{"formula": "Ba2PdPtZn6 intermetallic", "sg": "Fm-3m", "xc": "r2SCAN", "volume [Å³/atom]": 23}
{"formula": "C28H28Br2Cd2N4O10", "sg": "P-1", "xc": "r2SCAN+rVV10", "volume [Å³/atom]": 11}
{"formula": "sodium thallium protactinium telluride NaTl3Pa2Te6", "sg": "C2/m", "xc": "r2SCAN+rVV10", "volume [Å³/atom]": 35}
{"formula": "La2NiPt4Ga3 intermetallic", "sg": "P-4m2", "xc": "r2SCAN", "volume [Å³/atom]": 19}
{"formula": "Ba3Mg3Ag8 intermetallic", "sg": "Immm", "xc": "r2SCAN", "volume [Å³/atom]": 25}
{"formula": "Ba6HgTe3I2", "sg": "C2/m", "xc": "r2SCAN+rVV10", "volume [Å³/atom]": 43}
{"formula": "YAsTe", "sg": "P4/nmm", "xc": "r2SCAN+rVV10", "volume [Å³/atom]": 25}
{"formula": "strontium cadmium indium bromide SrCdInBr5", "sg": "C2/c", "xc": "r2SCAN+rVV10", "volume [Å³/atom]": 36}